Calculations on Ti8CO4 [P-4m2, No. 115] with r²SCAN yield a mean Bader atomic volume of titanium of 12.1 Å³, a mean Bader atomic volume of carbon of 13.2 Å³ and a mean Bader atomic volume of oxygen of 10.0 Å³.
Calculations on WPt12Cu3 [P4/mmm, No. 123] with r²SCAN yield a mean Bader atomic volume of tungsten of 12.2 Å³, a mean Bader atomic volume of platinum of 16.0 Å³ and a mean Bader atomic volume of copper of 10.1 Å³.
With r²SCAN+rVV10, we obtain for FrKTe [Pnma, No. 62] a mean Bader atomic volume of francium of 48.7 Å³, a mean Bader atomic volume of potassium of 23.8 Å³ and a mean Bader atomic volume of tellurium of 64.6 Å³.
Calculations on Na2Cu(CO3)2·3H2O [P2_1/c, No. 14] with r²SCAN+U+rVV10 yield a mean Bader atomic volume of sodium of 8.1 Å³, a mean Bader atomic volume of copper of 10.2 Å³, a mean Bader atomic volume of hydrogen of 1.9 Å³, a mean Bader atomic volume of carbon of 3.3 Å³ and a mean Bader atomic volume of oxygen of 16.7 Å³.
With r²SCAN, we obtain for Sr6NiAu2 [R-3, No. 148] a mean Bader atomic volume of strontium of 33.8 Å³, a mean Bader atomic volume of nickel of 56.8 Å³ and a mean Bader atomic volume of gold of 51.4 Å³.
With r²SCAN, we obtain for Sr2Cu3In [Fmmm] a mean Bader atomic volume of strontium of 20.9 Å³, a mean Bader atomic volume of copper of 24.6 Å³ and a mean Bader atomic volume of indium of 34.0 Å³.
Calculations on Y6Rh5Cu [Cmmm, No. 65] with r²SCAN yield a mean Bader atomic volume of yttrium of 14.8 Å³, a mean Bader atomic volume of rhodium of 26.1 Å³ and a mean Bader atomic volume of copper of 21.4 Å³.
With r²SCAN+U, we obtain for CsFeInF6 [C2, No. 5] a mean Bader atomic volume of cesium of 37.6 Å³, a mean Bader atomic volume of iron of 10.0 Å³, a mean Bader atomic volume of indium of 11.5 Å³ and a mean Bader atomic volume of fluorine of 16.9 Å³.
With r²SCAN, we obtain for Y6S5 [C2/m, No. 12] a mean Bader atomic volume of yttrium of 18.8 Å³ and a mean Bader atomic volume of sulfur of 27.1 Å³.
Calculations on KYW2O8 (potassium yttrium double tungstate) [C2/c, No. 15] with r²SCAN yield a mean Bader atomic volume of potassium of 18.4 Å³, a mean Bader atomic volume of yttrium of 12.2 Å³, a mean Bader atomic volume of tungsten of 9.2 Å³ and a mean Bader atomic volume of oxygen of 13.6 Å³.
With r²SCAN, we obtain for SmMgIn [P-62m] a mean Bader atomic volume of samarium of 23.1 Å³, a mean Bader atomic volume of magnesium of 9.2 Å³ and a mean Bader atomic volume of indium of 46.8 Å³.
With r²SCAN, we obtain for Pr2CBr [P6_3/mmc, No. 194] a mean Bader atomic volume of praseodymium of 22.1 Å³, a mean Bader atomic volume of carbon of 20.1 Å³ and a mean Bader atomic volume of bromine of 32.0 Å³.
With r²SCAN, we obtain for TiZn6 [R-3m, No. 166] a mean Bader atomic volume of titanium of 11.1 Å³ and a mean Bader atomic volume of zinc of 15.8 Å³.
With r²SCAN+rVV10, we obtain for MgScInTe3 [Cmcm, No. 63] a mean Bader atomic volume of magnesium of 6.7 Å³, a mean Bader atomic volume of scandium of 12.3 Å³, a mean Bader atomic volume of indium of 29.5 Å³ and a mean Bader atomic volume of tellurium of 44.0 Å³.
With r²SCAN, we obtain for Ba2IrPdIn4 [Amm2, No. 38] a mean Bader atomic volume of barium of 27.8 Å³, a mean Bader atomic volume of iridium of 27.5 Å³, a mean Bader atomic volume of palladium of 24.5 Å³ and a mean Bader atomic volume of indium of 26.5 Å³.
With r²SCAN, we obtain for Au4InSnSb2 [I4/mmm, No. 139] a mean Bader atomic volume of gold of 24.9 Å³, a mean Bader atomic volume of indium of 19.1 Å³, a mean Bader atomic volume of tin of 20.6 Å³ and a mean Bader atomic volume of antimony of 22.5 Å³.